GGA-PBEsol gives La6In2CO in P4/mmm (remark: doubtful: it includes the strain energy of another functional's geometry) an E_f of -0.90 eV per atom. LDA predicts that trigonal ordered Cd0.5Hg0.5Te in No. 156 (remark: doubtful: it includes the strain energy of another functional's geometry) has an E_f of -0.20 eV per atom. r²SCAN gives CdHgZn2S4 in Cm (remark: doubtful: it includes the strain energy of another functional's geometry) an E_f of -0.70 eV per atom. vdW-DF2 gives rhombohedral SnSb2Te4 in No. 166 (remark: doubtful: it includes the strain energy of another functional's geometry) an E_f of -0.12 eV per atom. In experiments on it, the formation enthalpy is -143.6 kJ/mol (298 K, EMF measurements). MACE-MPA-0 (machine-learned potential) gives tetragonal intermetallic MoWPt3Au3 in No. 107 an E_f of 0.26 eV per atom. GGA-PBEsol predicts that tetragonal Nb2Cr2CN in No. 99 has an E_f of -0.65 eV per atom. r²SCAN predicts that orthorhombic niobium molybdenum nitride Nb3MoN4 in No. 25 has an E_f of -1.16 eV per atom. MACE-MPA-0 (machine-learned potential) gives Ca6SnGeO2 in Fm-3m an E_f of -1.66 eV per atom. rev-vdW-DF2 gives monoclinic Y6Sc4InGaN12 in No. 12 (remark: doubtful: it includes the strain energy of another functional's geometry) an E_f of -1.58 eV per atom. r²SCAN predicts that HfCoNiSi2 in C2/m has an E_f of -0.72 eV per atom. GGA-PBEsol predicts that ZrTi3N4 in C2/m has an E_f of -1.92 eV per atom. r2SCAN+D3(BJ)-ATM gives Mg3ZnSn2O8 in R-3m an E_f of -2.30 eV per atom.